1. wurtzite Zn0.67Mg0.33O with Sn on 2.08% of the cation sites and compensating vacancies on 2.08% of the cation sites, stress-free, one quasi-random Zn30Mg16SnO48 cell, lowest unconstrained path found for polarization reversal in 48 formula units: r²SCAN+rVV10 (remark: not checked against measurements) barrier height for polarization switching 19.5 meV per formula unit
2. polar o-Hf0.5Zr0.5O2 with 6.25% of the cations replaced by Ga and 1.56% of the O sites left vacant as compensation, (111) epitaxial film, biaxial strain of +1%, alloy modelled by one Hf15Zr15Ga2O63 SQS, spatially uniform switching where the spacer layers turn polar and the polar layers turn into spacers: r²SCAN+rVV10 (remark: not checked against measurements) barrier height for polarization switching 42.1 meV per formula unit, energy of the switched state relative to the initial state, with the dopant sites unchanged 24.2 meV per formula unit, spontaneous polarisation along c, taken as half the switched charge 42.7 μC/cm², spontaneous polarization along the film normal 24.6 μC/cm²
3. polar Pca2₁ orthorhombic HfO2, (011) orientation, -3% biaxial strain, uniform P reversal, SA pathway (O across the cation planes) via Pbcm: r²SCAN+rVV10 (remark: not checked against measurements) barrier height for polarization switching 150.5 meV per formula unit, spontaneous polarisation along c, taken as half the switched charge 65.8 μC/cm², spontaneous polarization along the film normal 47.9 μC/cm²
4. polar orthorhombic (Pca21) Hf0.5Zr0.5O2 with Mg on 3.12% of the cation sites and compensating vacancies on 1.56% of the O sites, (001) film at 0% biaxial strain, one quasi-random Zr16Hf15MgO63 cell, uniform polarization reversal with oxygen crossing the cation planes, through Pbcm: r²SCAN+rVV10 (remark: not checked against measurements) barrier height for polarization switching 145.9 meV per formula unit, energy of the switched state relative to the initial state, with the dopant sites unchanged 0.6 meV per formula unit, spontaneous polarisation along c, taken as half the switched charge 66.3 μC/cm²